| Crystal | Space group | System | Method | Remark | Formation energy [eV] |
|---|---|---|---|---|---|
| In4PAs2Sb | #38 | neutral antisite Sb on the In sublattice (SbIn) (next to 2 As and 2 Sb), 32 atoms per supercell, pure elements as reference | DFT-PBE | - | 1.35 |
| ScAgGe | P31m | neutral Ag interstitial, 27-atom cell, from the pure elements | DFT-r2SCAN | - | 3.61 |
| CdTe | #156 | neutral Cd vacancy (VCd), 36-atom host supercell, Cd-rich regime | PET-OMat-S (machine-learned potential) | - | 2.09 |
| A15 PtNb3 | #223 | neutral Nb vacancy (VNb), 32-atom host supercell, Nb-rich regime | DFT-r2SCAN | - | 2.27 |
| AlGaP2 | #115 | neutral antisite P on the Al sublattice (PAl), 32 atoms per supercell, pure elements as reference | DFT-PBEsol | - | 3.05 |
| Al2GaInO6 | #146 | neutral antisite Ga on the In sublattice (GaIn), 40 atoms per supercell, pure elements as reference | DFT-PBE | doubtful: it includes the strain energy of another functional's geometry | -0.99 |
| NbTaLi2O6 | #146 | neutral antisite Nb on the Li sublattice (NbLi) (site 1 of 2), 40 atoms per supercell, pure elements as reference | DFT-PBE | - | 3.05 |
| NiCoSi4 | #166 | neutral antisite Co on the Si sublattice (CoSi) (10-fold site), 24 atoms per supercell, pure elements as reference | revTPSS | doubtful: it includes the strain energy of another functional's geometry | 1.49 |